Calculated properties

## amorphous In-Zn oxide (In:Zn = 1:2), O atom (bonded to 1 In and 3 Zn; 2.86 Å from the defect) at interstitial H (charge +1; as a hydroxyl; nearest metals Zn at 2.4 Å, Zn at 2.6 Å, Zn at 2.6 Å, Zn at 2.6 Å and Zn at 2.7 Å)
r²SCAN results
remark: such values missed their lab check; a learned potential made the glass; the structure isn't a minimum in HSE06
¹⁷O C_Q: -2.07 MHz
ηQ: 0.74

## Al(N(CH3)2)Cl* → Al(N(CH3)2)* + Cl* on the Al-terminated γ-TiAl(110) surface
rev-vdW-DF2 results
r(Al···Cl) of the scissile bond in the transition structure: 3.62 angstrom
magnitude of the imaginary frequency at the transition state in the rigid-slab approximation: 58 cm^-1
net charge on the adsorbate at the saddle point (Bader partitioning): -1.54 e
ΔZPE‡ (forward): -0.02 eV

## pre-reaction complex of the gas-phase protolysis InF3 + HCl → InClF2 + HF, spin singlet
r2SCAN-D4//ωB97X-D3(BJ) results
remark: not checked against measurements
enthalpy change from the free reactants at 298 K: -53.5 kJ/mol

## surface decomposition of PH3* to PH2* + H* on the Al termination of θ-CuAl2(001)
harmonic transition-state theory on optB88-vdW//rev-vdW-DF2 results
remark: the same calculation in rev-vdW-DF2 missed its lab check on barriers
lg(k_fwd/s⁻¹) at 200 °C: 7.2
lg(k_fwd/s⁻¹) at 300 °C: 8.1
lg(k_fwd/s⁻¹) at 400 °C: 8.7
log10 of the reverse reaction rate per site in s⁻¹ at unit coverages and 300 °C: 4.0
log10 of the reactive sticking probability at 300 °C: -2.9